Calculations on ordered Ga1.5Al0.5O3 (R-3, no. 148) (wavelength: 193, thickness: 1200, diameter: 40, bias: 3, gap: HSE06, bands: semilocal) with a photodiode's simulation (drift-diffusion, with HSE06's gap and AMSET on r2SCAN's bands) yield a quantum efficiency at 193 nm of 100 %. Calculations on AlN (Pbam) (wavelength: 193, thickness: 2000, diameter: 80, bias: 5, gap: HSE06, bands: semilocal, shift: 0.49) with a photodiode's simulation (drift-diffusion from r2SCAN and HSE06, with an input set by hand) (remark: with an input set by hand) yield a quantum efficiency at 193 nm of 100 %. Calculations on HfW2O8 (hafnium tungstate) (C2/m, no. 12) (wavelength: 193, thickness: 1200, diameter: 40, bias: 3, gap: HSE06, bands: semilocal) with a photodiode's simulation (drift-diffusion, with HSE06's gap and AMSET on r2SCAN's bands) (remark: relaxed again to a c axis 8% shorter than its try's) yield a quantum efficiency at 193 nm of 100 %. With a photodiode's simulation (drift-diffusion, with HSE06's gap and AMSET on r2SCAN's bands), we obtain for ZrSnO4 (P2/c) (wavelength: 193, thickness: 1200, diameter: 40, bias: 3, gap: HSE06, bands: semilocal) a quantum efficiency at 193 nm of 100 % and a saturation current density of 1343.8 A/cm².